First-principles data

PBEsol + non-self-consistent spin-orbit coupling on rescaled r2SCAN geometries run on cobalt monosilicide in No. 198, free-standing 2.41 nm thick (100) film, 44-atomic-layer slab, Co/Si termination on both sides, each cleaved 0.87 Å above the next Co/Si layer, in-plane current along the less conductive <100> direction at 300 K (remark: not checked against measurements; functionals differ widely on its moments) finished: ballistic conductance per width G/W at -0.2 eV relative to the Fermi level = 7.64 G₀/nm, ballistic conductance per width G/W at -0.1 eV relative to the Fermi level = 5.26 G₀/nm, ballistic conductance per width G/W at +0.1 eV relative to the Fermi level = 5.84 G₀/nm, ballistic conductance per width G/W at +0.2 eV relative to the Fermi level = 5.16 G₀/nm
PBEsol on rescaled r2SCAN geometries run on zirconium nitride in No. 225, F interstitial (F_i), in equilibrium with HF and H2 at 1 bar each, compound phases excluded (remark: not checked against measurements) finished: log10 of the fluorine solubility (atoms per host atom) at 100 °C = -46.2, log10 of the fluorine solubility (atoms per host atom) at 400 °C = -27.9, log10 of the fluorine solubility (atoms per host atom) at 800 °C = -19.4
rev-vdW-DF2 run on Ge(100)-(2×1):H,OH (one of each per dimer, OH at the same end of every dimer in a row), band of the symmetric Mo-O stretch of O bonded to Mo (one mode per cell) at the reacting site after the step O-H* + MoO2Cl2 → O-MoO2Cl* + HCl, cell area 1.3 nm² (remark: the product may have lower forms) finished: average length of the bonds undergoing the stretching vibration = 1.704 Å
r2SCAN+rVV10 run on P42/nmc polymorph of HfO2 with an overall cation-site Al occupancy of 6.25%, a compensating O-site vacancy fraction of 1.56% and the dopants ordered to fill contiguous cation planes one at a time, perpendicular to the polar polymorph's c axis, Hf30Al2O63 supercell, zero stress (remark: the tetragonal cell is distorted, and is tetragonal only on average) finished: mean Z* of Al = 3.12 e, mean Z* of Hf = 5.17 e, mean Z* of O = -2.56 e
LAK on r2SCAN geometries run on amorphous In-Ga-Zn-O (In:Ga:Zn = 1:4:1), Ga atom (neighbours O at 1.91, 1.91, 1.94, 1.98 and 2.00 Å; nearest metal Ga at 2.91 Å; 4.72 Å from the defect) at an O vacancy (charge +1; the missing O was bonded to 3 Ga; nearest metals Ga at 1.8 Å, Ga at 2.0 Å, Ga at 2.2 Å, Ga at 3.1 Å and Zn at 3.1 Å) (remark: not checked against measurements; a learned potential made the glass; it may ionize in a larger cell; the isotropic part lacks core polarization; this form is never the stable one in HSE06) finished: isotropic hyperfine parameter for ⁶⁹Ga = 164 MHz, smallest-magnitude ⁶⁹Ga A-tensor principal value = 160 MHz, principal ⁶⁹Ga HFCC (middle in magnitude) = 161 MHz, largest-magnitude principal value of the ⁶⁹Ga hyperfine tensor = 172 MHz
DD-PBE0 + transition-state theory with r2SCAN prefactors run on vacant O site in amorphous Ga–Zn oxide (Ga:Zn = 2:1), independent structural model 7 with 168 atoms (remark: a learned potential made the glass; not checked against measurements; corrected for the glass's own relaxation) finished: log₁₀(D / cm² s⁻¹) at 100 °C for EF = E_CBM, including trapping at q = 0 = -40.7, log₁₀(D / cm² s⁻¹) at 200 °C for EF = E_CBM, including trapping at q = 0 = -32.4, log₁₀(D / cm² s⁻¹) at 300 °C for EF = E_CBM, including trapping at q = 0 = -27.0, log₁₀(D / cm² s⁻¹) at 400 °C for EF = E_CBM, including trapping at q = 0 = -23.2
LAK + Boltzmann transport with a constant mean free path run on LiPt7 in Fm-3m, r2SCAN structure (remark: not checked against measurements) finished: transverse ordinary magnetoresistance Δρ/ρ0 (three-axis mean, B × mean free path = 100 T·nm) = 4.4 %, transverse ordinary magnetoresistance Δρ/ρ0 (three-axis mean, B × mean free path = 1000 T·nm) = 66 %, longitudinal orbital magnetoresistance Δρ/ρ at Bℓ = 100 T nm, averaged over three axes = 3.2 %, longitudinal orbital magnetoresistance Δρ/ρ at Bℓ = 1000 T nm, averaged over three axes = 43 %
HISS run on N occupying the oxygen site in amorphous 2:1:1 In-Ga-Zn oxide, fourfold O site in the pristine host with Zn at 1.97 Å and In at 2.16, 2.18 and 2.26 Å, EF = EC, ½N2 and ½O2 as references (remark: a learned potential made the glass; not checked against measurements, and a related check on crystals missed; a single hole may be bound too weakly; one site in one model) finished: E^f (q = 0) = 5.13 eV
rev-vdW-DF2 on r2SCAN+rVV10 geometries run on one Mg atom on free-standing nanoporous graphene with a H-terminated one-ring pore (6 C atoms removed, 6 rim atoms each bonded to one H) (remark: the same calculation in r2SCAN+rVV10 missed its lab check) finished: maximum binding energy over all sites, relative to the free atom (positive = bound) = 0.20 eV, transition-state energy for penetration relative to the free atom = 2.07 eV, energy of the lowest-energy site referenced to the adatom on the pristine sheet = -0.04 eV, energy of the penetration transition state referenced to the adatom on the pristine sheet = 2.22 eV
r2SCAN meta-GGA run on a-InGaZnO4 (low density, 4.75 g/cc), O atom (bonded to 2 Ga and 1 Zn; 3.62 Å from the defect) at an O vacancy (charge +2; the missing O was bonded to 2 Ga and 1 Zn; nearest metals Ga at 2.5 Å, Ga at 2.9 Å, Zn at 3.0 Å, Ga at 3.6 Å and In at 3.8 Å) (remark: not checked against measurements; a learned potential made the glass; without the cell's charged background, about 0.2 eV higher per unit of positive charge; with the core hole its sign may differ) finished: initial-state O 1s core-level binding energy shift relative to the O average in the defect-free film = 0.03 eV, initial-state contribution to the O 1s binding energy shift, referenced to the same atom with no defect present = 0.36 eV
HSE06 on r2SCAN geometries run on amorphous In-Ga-Zn oxide (In:Ga:Zn = 3:1:2), O atom (bonded to 1 In and 2 Ga at 1.83 to 2.16 Å), defect-free, quenched sample 7 (remark: such values missed their lab check; a learned potential made the glass) finished: ¹⁷O quadrupole coupling constant (C_Q) = 5.63 MHz
transition-state theory with Eckart tunneling on ωB97M-V//ωB97X-D3(BJ) run on insertion SiHCl3(g) + SiF2(g) → SiHCl2SiClF2(g) (remark: this method missed its lab check on rates; may be far slower at low pressure) finished: base-10 logarithm of the high-pressure-limit probability of reaction per collision at 100 °C = -15.4, base-10 logarithm of the high-pressure-limit probability of reaction per collision at 200 °C = -13.3, base-10 logarithm of the high-pressure-limit probability of reaction per collision at 300 °C = -11.9, base-10 logarithm of the high-pressure-limit probability of reaction per collision at 400 °C = -10.9
r2SCAN meta-GGA run on Pca2₁ Hf0.5Zr0.5O2 with 6.25% Si on the cation sites, biaxially strained (-3%) (001) film, single Hf15Zr15Si2O64 SQS, coherent polarization reversal, O-crossing path through Pbcm (cation planes traversed) (remark: not checked against measurements) finished: ferroelectric switching energy barrier = 147.6 meV per formula unit, reaction energy of polarization switching, E_final − E_initial, without dopant rearrangement = 12.8 meV per formula unit, switched charge density along c divided by two (Ps) = 74.7 μC cm⁻²
PBE0-D3(BJ)//ωB97X-D3(BJ) run on reaction GeOF2(g) → GeOF(g) + F(g) (remark: not checked against measurements) finished: BDE(0 K) = 4.34 eV
HSE06 at r2SCAN's lattice run on c-silicon, defect pair of the O interstitial and Au on a lattice site (O_i–Au_Si), defect charge 0, Cs point symmetry finished: average O–Si bond length (2 bonds of the defect O, 64-site supercell, single k-point) = 1.628 Å
r2SCAN+rVV10 run on (101) surface of α-cristobalite SiO2 with 4.9 Q³ silanols/nm², gain peak (mostly the C-O stretch of CO bonded to Mo; the highest in wavenumber of 4 such) in the infrared difference spectrum (after less before, reacting groups only, field normal to the surface, 20 cm-1 line width) of the step Mo(CO)6 → Mo(CO)5* + CO, cell area 1.6 nm² (remark: such values missed their lab check in r2SCAN+rVV10; the product may have lower forms) finished: vibrational frequency in the harmonic approximation = 2137 cm⁻¹
transition-state theory on r2SCAN+rVV10 run on clean Ru(0001), reaction [C5HF6O2]* + Ru(EtCp)2 → EtCp* + [C5HF6O2]Ru(EtCp)* (Ru(EtCp)2 = bis(ethylcyclopentadienyl)ruthenium) at a full inhibitor layer of hexafluoroacetylacetone (enol) (bound by Hhfac → C5HO2F6* + ½ H2; 2.5 per nm²), 1.57 nm² supercell, gas pressure 10 Pa (remark: not checked against measurements; from a constrained structure, not a true saddle; with estimated vibrations) finished: log10 of the attempt frequency for reaction from the adsorbed state in s⁻¹ at 250 °C = 12.8, log10 of the forward rate constant from the adsorbed state (s⁻¹) at 250 °C = -46.4
RPBE//rev-vdW-DF2 run on Ir(cyclo[C(CHCH3)CHCHCHCH]) adsorbed on Al/Ir-terminated IrAl(110) (remark: the same calculation in rev-vdW-DF2 missed its lab check) finished: formation energy relative to Ir(s), CH4(g) and H2(g) = 8.88 eV
ωB97M-V//r2SCAN+rVV10 run on AlMe2Cl adsorbed on hydroxylated wurtzite ZnO(0001), with 5.6 bridging OH per nm², adsorbed as the whole molecule, 0.92 per square nanometre (remark: not checked against measurements; the slab has an unscreened polarization field; counts from the monomer, though the vapour can be largely dimers; at best metastable, as a reacted form is lower in r2SCAN+rVV10; a bond of the surface opens) finished: energy of adsorption, negative when adsorption is favorable = -3.14 eV
DFT (PBEsol) run on Y6Pt13Al4 in Im-3m, r2SCAN structure finished: average Fermi velocity = 4.64 ×10⁵ m/s
r2SCAN meta-GGA run on excess fluorine atom in a-Ti35Al15N50, in one cell, at the most stable site, with nearby atoms Al 1.84, Ti 2.15, Ti 2.35, Ti 2.47 Å away, without zero-point energy (remark: not checked against measurements; a learned potential made the glass) finished: solution energy per atom at the most stable site relative to F2 gas = -5.12 eV
optB88-vdW//rev-vdW-DF2 run on reaction Ti(CH3CH(CH3)O)4* → Ti(CH3CH(CH3)O)3(CH3C(CH3)O)* + H* on Si-terminated C54-TiSi2(111) (remark: the same calculation in rev-vdW-DF2 missed its lab check; DFT didn't follow the whole path) finished: activation barrier relative to the adsorbed reactant = 1.12 eV, transition-state level on the energy profile, with the gas-phase reactant as zero = -0.95 eV
RPBE on r2SCAN geometries run on niobium carbide in No. 225, Co_i diffusion (remark: not checked against measurements; the ideal crystal is unstable in this method; sensitive to the numerical settings) finished: migration barrier in all three dimensions = 2.37 eV, solution energy at the highest saddle point, relative to bulk Co = 6.09 eV
r2SCAN ΔSCF on HSE06 geometries run on Al2O3 on InGa3Zn2O8 (both amorphous), mean line of the regular O atoms inside the amorphous InGa3Zn2O8 in a stack (remark: one small model of the interface) finished: O 1s peak position (binding energy, amorphous InGa3Zn2O8 VBM at zero, calibrated to one experimental peak) = 528.86 eV
rev-vdW-DF2 run on cyclo[CH(SiI2)CHCHCHCH] adsorbed on Ru/Si-terminated CsCl-type RuSi(110) finished: q_Bader(ads) = -0.23 e, work function change upon adsorption at one adsorbate per 0.97 nm² = -0.46 eV, ω_max of the adsorbate (harmonic) = 3109 cm⁻¹
r2SCAN meta-GGA run on La-doped m-ZrO2 (P21/c), 12.5 cat% La, with 3.12% compensating O vacancies, coherent with the (001) plane of the polar phase at +2% biaxial strain, in its own most stable orientation, one SQS supercell (Zr28La4O62) (remark: not checked against measurements) finished: mean static relative permittivity at constant strain = 21.5, εzz(0) at fixed strain, z along the film normal, long and twofold axes perpendicular to z = 24.0, one third of the trace of the optical dielectric tensor = 4.74, minimum principal value of the static relative permittivity tensor at fixed strain = 18.6, ε2^S (static, ε1^S ≤ ε2^S ≤ ε3^S, principal values) = 21.9, largest principal low-frequency dielectric constant, clamped (fixed strain) = 24.0
r2SCAN ΔSCF run on monoclinic ZrO2(010) slab contacted on both sides by TiN(001), with a surplus of 5.5 O atoms nm⁻², Ti atom (bonded to 5 N at 1.96 to 2.16 Å and 1 O at 2.16 Å; bonded to the added O; 2.2 Å into the electrode from the electrode's outer plane) at O on N's site (4.3 Å into the electrode from the electrode's outer plane) in a stack (remark: atoms' shifts narrowly missed their lab check; one small model of the interface) finished: Ti 2p3/2 BE (vs. EF, calibrated to one measured line) = 455.34 eV, Ti 2p CLS vs. the average BE in the defect-free electrode interior = 0.30 eV
transition-state theory on optB88-vdW//r2SCAN+rVV10 run on amorphous Si3N4 surface with 4.3 NH2 nm⁻² and 4.3 NH nm⁻², reaction N-H* + RuCpEt(CO)2 → N-RuEt(CO)2* + CpH (RuCpEt(CO)2 = dicarbonyl(cyclopentadienyl)(ethyl)ruthenium) at a full inhibitor layer of acetylacetone (enol) (bound by Hacac + NH2* → C5H7O2* + NH3; 3.4 per nm²), 1.16 nm² supercell, gas pressure 10 Pa (remark: not checked against measurements; from a constrained structure, not a true saddle; its edge-sharing tetrahedra may be unusually reactive; one patch of a glass that a learned potential made; the final products' energy is unknown; the slab has a lower form; with estimated vibrations) finished: common logarithm of the net per-site reaction rate in s⁻¹ at 150 °C, competition from other reactions ignored = -58.1, common logarithm of the net per-site reaction rate in s⁻¹ at 250 °C, competition from other reactions ignored = -47.4, common logarithm of the net per-site reaction rate in s⁻¹ at 350 °C, competition from other reactions ignored = -40.0
r2SCAN meta-GGA run on diamond (carbon), O_i diffusion, path: the lowest for long-range travel, charge 0 finished: diffusion barrier = 3.04 eV
transition-state theory on r2SCAN+rVV10 run on bare Mo(110), reaction Mo(C6H6)2 → C12H11Mo* + H* (by C-H scission) at a full inhibitor layer of acetic acid (bound by AcOH → C2H3O* + O* + ½ H2; 3.9 per nm²), less one molecule per cell,, 1.54 nm² cell, gas at 10 Pa (remark: not checked against measurements; a spectator ligand has slipped on or left its metal; a structure isn't fully relaxed; an unconfirmed saddle; the inhibitors move aside, over an unknown barrier; with estimated vibrations) finished: log10 of the reaction probability per impingement at T = 250 °C = 0.0
harmonic transition-state theory on optB88-vdW//rev-vdW-DF2 run on the reaction cyclo[CCCH2CHCCHCH2CH]* + O* → cyclo[CCCH2CHCCCH2CH]* + OH* on Ir(111) (remark: the same calculation in rev-vdW-DF2 missed its lab check on barriers; a much lower path may exist) finished: log10 of the forward rate constant in s⁻¹ at 200 °C, per site at unit coverages = -1.2, log10 of the forward rate constant in s⁻¹ at 300 °C, per site at unit coverages = 1.4, log10 of the forward rate constant in s⁻¹ at 400 °C, per site at unit coverages = 3.2, log₁₀(k_−1/s⁻¹), reverse step, per site with θ = 1 for each reacting adsorbate, T = 300 °C = 2.9
r2SCAN+rVV10 run on hydroxylated rutile SnO2(110), with 4.7 terminal OH and 4.7 bridging OH per nm², after replacing 9.3 OH per nm² by F, 1.29 nm² surface cell (remark: from a provisional projection; sensitive to the slab's thickness) finished: bond-averaged F-Sn ICOHP for added F atoms with Sn coordination number 1 = -6.16 eV, avg. F-Sn bond order from ICOBI, added F on 1 Sn = 0.61